Calculated properties

r²SCAN+rVV10 predicts that an O atom (bonded to O, and to 2 Pt of the surface) of intact adsorbed O2 on bare Pt(111) (coverage 0.94 per nm²) has an oxygen–oxygen bond length of 1.39 Å, a distance from O to the nearest surface Pt atom of 2.12 Å, a d$_{max}$(O–Pt) to the surface of 2.13 Å and a vertical offset Δz from the highest non-H atom of the pre-adsorption surface of 1.5 Å.
r²SCAN+rVV10 predicts that a surface O atom (bonded to O and 3 Hf; 3.4 Å below the adsorbate-free surface's top heavy atom) beside reacted F2 (split into 2 × F (on Hf)) on hydroxylated monoclinic HfO2(001), with 7.6 bridging OH per nm² (coverage 0.95 per nm²) (remark: other products may be lower) has an oxygen–oxygen bond length of 1.48 Å, a shortest O-Hf bond distance of 2.13 Å and a longest O-Hf bond distance of 2.31 Å.